An O atom (bonded to 2 In, 1 Ga and 1 Zn at 1.98 to 2.18 Å) in InGaZnO₄ (amorphous, quench rate = 270 K/ps) (defect-free quenched configuration #3) was studied in r2SCAN with semicore states (remark: such values missed their lab check; a learned potential made the glass; the sign means little, as η is near 1), where its ¹⁷O quadrupolar coupling constant C_Q equals -1.39 MHz.